Calculated properties

Crystal	Symmetry	System	Method	Remark	Result
PbPo	F4̄3m	-	DFT-LDA	-	E_form 0.07 eV per atom
CaCuOS	P6₃mc	-	DFT (PBEsol)	without LO-TO splitting	ω_max(Γ) 480 cm^-1
Cr₅Fe	Cmmm	-	r2SCAN meta-GGA	doubtful	Debye temperature ΘD from the average sound velocity 573.6 K
UPd₂Al₃	P6/mmm	-	PBEsol+D3(BJ)-ATM	not the ground state	atomic volume 16.6 Å3/atom
MnTiBr₆	R3̄	-	SCAN	doubtful	electron band mass 1.37 mₑ
Ti6IrCo	I4/mmm	-	MACE-MPA-0 (machine-learned potential)	without LO-TO splitting	ω_max(Γ) 252 cm^-1
BaMgAu2As2	P-3m1	-	DFT (PBEsol)	-	atomic volume 22.2 Å3/atom
Ca₂RuRhO₆	C2/m	-	r2SCAN meta-GGA	-	crystallographic density Dx 5.675 g/cm³; average nearest-neighbor distance 2.056 Å; cell parameter a 9.781 Å; b lattice parameter 3.131 Å; unit-cell edge length c 7.265 Å; conventional unit cell angle β 90.33 degrees
Sr₂MgHgAs₄	I4̄m2	-	r2SCAN meta-GGA	-	calculated band-gap energy 0.00 eV
C₁₀H₆Se₂	P1̄	at 0.5 GPa	HSE12	-	calculated band-gap energy 3.26 eV
LuNi₃Si₂	P6/mmm	-	r2SCAN+rVV10	-	D(E) averaged from about 0.2 eV below to about 0.2 eV above EF 0.610 states/eV per atom
PbFe₄As₁₀O₂₂	P1̄	(001) plane strained biaxially by +0.5%	r2SCAN meta-GGA	not the ground state	maximum atom-resolved spin moment 4.084 μ_B